W_Nb (3-fold site) in rhombohedral lithium barium niobium oxide (LiBa₅Nb₄O₁₅) (space group No. 166) (1 in 4) was studied in DFT (r2SCAN) (remark: doubtful), where its substitution energy equals 2.39 eV.
Within TM, W_Ti (site 2 of 2) in hexagonal Ti₄SnC₂P (space group No. 187) (1 in 16) (remark: doubtful: it includes the strain energy of another functional's geometry) is found to have a substitution energy of 1.41 eV.
P_S (site 2 of 2) in trigonal Hf₂TaS₄Se₂ (space group No. 164) (1 in 16) was studied in HSE06+D3(BJ) (remark: doubtful: it includes the strain energy of another functional's geometry), where its substitution energy equals 2.66 eV.
O_S (site 3 of 3) in orthorhombic copper zinc tin sulfide (Cu₂ZnSnS₄) (space group No. 31) (1 in 16) was studied in DFT-LDA (remark: doubtful: it includes the strain energy of another functional's geometry), where its substitution energy equals -0.51 eV.
Within DFT (PBEsol), As_Sn in monoclinic tin germanide (SnGe₅) (space group No. 8) (1 in 6) (remark: doubtful) is found to have a substitution energy of 0.38 eV.
As substituting for Se (2-fold site) in a sheet of SbGaSe2Te (1 in 8) was studied in DFT (r2SCAN) (remark: doubtful: the cells may differ in a second way, such as a distortion that only some of them made, so their differences needn't come from the stated change), where its substitution energy equals 1.26 eV.
Within DFT-LDA, Nb_Mo in rhombohedral cerium molybdenum sulfide (CeMo₆S₈) (space group No. 148) (1 in 12) is found to have a substitution energy of -0.12 eV.
Ti substituting for Sc in Sc2BiSe (space group R-3m) (1 in 14) was studied in DFT (r2SCAN), where its substitution energy equals 1.52 eV.